Computed values

formula, space group, system, functional, remark, result
a-InGaZnO (In:Ga:Zn = 1:3:2), -, metal with a share of the trapped electrons at an O vacancy (charge 0), LAK ΔSCF on r2SCAN geometries, not checked against measurements; a learned potential made the glass; some sites include a lasting rearrangement of the glass, Zn 2p core-level shift (CLS) averaged over 7 Zn sites and referenced to the mean Zn binding energy in the defect-free film -0.08 eV; Zn 2p binding energy minus its mean value in the defect-free film (minimum over 7 Zn sites) -0.42 eV; XPS binding-energy shift of Zn 2p from the zinc average in the defect-free film (highest value among 7 sites where the probed atom is Zn) 0.22 eV; Zn 2p ΔBE spread (1σ over the 7 selected sites that are Zn) 0.23 eV
GaN, -, "Cd replacing Ga neighboring Cd replacing Ga, charge +1, spin 3/2, about C1 symmetry, nucleus: Ga with 4 N at 1.90 to 1.96 Å, 4.09 Å from the atom with the most spin", HSE06, the isotropic part lacks core polarization, gallium-69 contact hyperfine constant -33.3 MHz; dipolar hyperfine coupling T(⁶⁹Ga) (A∥ = A_iso + 2T) 0.97 MHz
reaction Ru(EtCp)2* → Ru(EtCp)* + (EtCp)* on Al-terminated RuAl(100) precovered with 2.5 CH3 per nm², -, 1.61 nm² surface supercell, harmonic transition-state theory on rev-vdW-DF2, "this method missed its lab check on clean surfaces' barriers; the saddle has no imaginary mode on a rigid slab; DFT didn't follow the whole path; may be too fast, as any rise to the separated fragments isn't counted", "log10 k_fwd (s⁻¹) at 200 °C -11.4; log10 k_fwd (s⁻¹) at 300 °C -7.3; log10 k_fwd (s⁻¹) at 400 °C -4.4; base-10 logarithm of the reaction probability per incident gas molecule at 300 °C, if not blocked by the layer -16.0"
TaN(001)/a-HfO2/TaN(001) MIM structure with 4.8 added oxygen atoms per nm², -, O atom (bonded to 1 Ta at 1.99 Å and 2 Hf at 2.11 to 2.34 Å; 2.6 Å from the defect's centre; 1.9 Å into the amorphous HfO2 from the electrode's outer plane) at O on N's site (0.9 Å outside the electrode's outer plane) in a stack, r2SCAN ΔSCF, "atoms' shifts narrowly missed their lab check; one small model of the interface; the stack has a lower, rebuilt form", change in the same atom's O 1s binding energy on introducing the defect -0.16 eV
diamond cubic Si, Fd-3m, "Au on Si's site next to Ge on Si's site, net spin 2 μB at charge +1 and 3 μB at charge 0", HISS + one-dimensional multiphonon theory with HSE06 coupling, "the spin is unsure; from an extrapolated curve; such values missed their lab check badly, and real capture can be far faster", hole capture cross section by direct multiphonon emission at 300 K for the defect in charge state 0 2.2e-15 cm²
"V/1T-TiS2 monolayer with one upper-face S monovacancy (one V atom, no substrate)", -, -, RPBE on r2SCAN+rVV10 geometries, the same calculation in r2SCAN+rVV10 missed its lab check, "transition-state energy for penetration relative to the free atom -2.71 eV; saddle-point energy for permeation through the sheet, relative to an adatom on the pristine sheet 1.70 eV"
2H-WSe2, "P63/mmc, #194", "Ti replacing W, spin-polarized, total moment 0 μB at charge state 0 and 1 μB at charge state -1", HISS, the spin is unsure; such values missed their lab check, "E_rel (q = 0, from the q = -1 geometry) 0.06 eV; Huang-Rhys parameter for charge state 0, from the relaxed geometry of charge state -1 3.3; accepting-mode phonon energy ħΩ for charge state 0, along the 0/-1 configuration coordinate 17 meV; E_rel (q = -1, from the q = 0 geometry) 0.07 eV; Huang-Rhys parameter for charge state -1, from the relaxed geometry of charge state 0 3.8; accepting-mode phonon energy ħΩ for charge state -1, along the 0/-1 configuration coordinate 17 meV"
gas-phase dissociative electron attachment e⁻ + Nb(OMe)3 → Nb(OMe)2⁻ + OCH3, -, -, CCSD(T)//ωB97X-D3(BJ), not checked against measurements, thermodynamic energy threshold E_thr at 0 K 3.74 eV
gas-phase adduct of Ti(OH)3F with H2O preceding protonolysis to Ti(OH)4 and HF, -, spin-zero state, ωB97X-D3(BJ), -, "ΔS(298 K, 1 bar) relative to separated reactants -140.7 J/(mol K); total Hirshfeld charge of the reactant 1 fragment -0.16 e"
4H-SiC(11-20)/SiO2 interface structure, -, Si atom (bonded to 3 C at 1.88 Å and 1 Si at 2.15 Å; bonded to the added Si; 6.8 Å into the 4H-SiC from the interface) at Si on C's site (charge 0; 6.8 Å into the 4H-SiC from the interface) in a stack, PBEsol ΔSCF on HSE06 geometries, atoms' shifts narrowly missed their lab check; one small model of the interface; the frozen core made Si's shifts 12% too large in test molecules, shift in the silicon 2p core-electron binding energy from its mean inside the pristine 4H-SiC -0.63 eV; initial-state part of ΔE_B(Si 2p) w.r.t. the mean E_B of interior sites in 4H-SiC with the defect absent -0.46 eV; core-hole screening component of the silicon 2p XPS shift from the mean peak position inside the 4H-SiC without the defect -0.17 eV
ZrHfO4, "Pc, #7", "Y replacing Zr neighboring an O vacancy, O site, 1 Hf + 2 Zr neighbours at a mean 2.11 Å, net moment 1 μB at charge +2 and 0 μB at charge +1", DD-r2SCAN, -, ΔQ (+2/+1) 3.20 amu^½ Å; largest atomic displacement between the +2 and +1 charge states 0.15 angstrom
bixbyite Y2O3, -, "Ca replacing Y neighboring an interstitial H atom, charge -1, spin 1/2, on the Y site with 6 O at a mean 2.28 Å, about C1 symmetry, nucleus: Y with 6 O at 2.24 to 2.33 Å and 1 H at 2.32 Å, 2.32 Å from the atom with the most spin", PBEsol on HSE06 geometries, this charge is never the stable one, atomic spin population (Voronoi partitioning) -0.001 electrons